{"formula": "rhombohedral Li2Pb2S3", "sg": "R-3m, No. 166", "xc": "r2SCAN+rVV10", "mean atomic volume [Å3/atom]": 22}
{"formula": "monoclinic Bi2WO4(TeO3)2", "sg": "C2/c, No. 15", "xc": "DD-r2SCANH with spin-orbit coupling", "Eg^dir − Eg (DD-r2SCANH) [eV]": 0.17}
{"formula": "cubic Zn4TeSe3", "sg": "P-43m, No. 215", "case": "(1 1 0) surface plane", "xc": "r2SCAN+rVV10", "semilocal EA [eV]": 4.11, "ionisation potential from a semi-local functional [eV]": 5.72}
{"formula": "tetragonal TaW8", "sg": "I4/mmm, No. 139", "xc": "RPBE", "remark": "+2.36 eV on another face", "RPBE adsorption energy difference E_ads(C) − E_ads(O) [eV]": 2.98}
{"formula": "chalcopyrite BeSiAs2", "xc": "G0W0 from r2SCAN", "calculated G₀W₀ gap [eV]": 1.91}
{"formula": "orthorhombic HfMoAl", "sg": "Cmcm, No. 63", "case": "(0 1 0) surface plane", "xc": "DFT-r2SCAN", "specific surface energy [J/m^2]": 2.1}
{"formula": "tetragonal ZnBeTe2", "sg": "P-4m2, No. 115", "case": "Fe-for-Zn substitution", "xc": "the study of a defect in HSE06 (with r2SCAN+rVV10's lattice and size correction)", "acceptor transition level of the defect above the valence band maximum (HSE06) [eV]": 1.82, "deepest defect level from the nearest band edge (HSE06) [eV]": 0.69}
{"formula": "trigonal Hf6N", "sg": "P-31c, No. 163", "xc": "DFT-r2SCAN", "magnetization M [μ_B/atom]": 0.0}
{"formula": "orthorhombic NiSi (nickel monosilicide)", "sg": "Pmmn, No. 59", "case": "single bismuth impurity atom", "xc": "DFT-r2SCAN", "dissolution energy of bismuth [eV]": 3.70, "solution enthalpy ΔH_sol of Bi at the solid solubility limit [eV]": 3.70, "lattice volume change per dissolved bismuth atom [Å^3]": 15.8}
{"formula": "orthorhombic BaAl2Se4", "sg": "Cccm, No. 66", "xc": "DFT-HSE06", "calculated smallest direct band-gap energy Eg,dir [eV]": 4.13, "calculated energy gap including spin-orbit interaction [eV]": 3.89}
{"formula": "orthorhombic Th2Fe3B6", "sg": "Cmmm, No. 65", "xc": "DFT-r2SCAN", "highest magnetic moment on any atom [μ_B]": 2.39, "net magnetization [T]": 0.00, "absolute DOS spin polarization at EF [%]": 0.00, "magnetic energy difference ΔE = E_other − EFM (lowest-energy other order) [meV per magnetic atom]": -39}
{"formula": "rhombohedral MnGa", "sg": "R-3m, No. 166", "xc": "DFT-r2SCAN", "shear modulus μ [GPa]": 55, "modulus of elasticity in tension [GPa]": 135}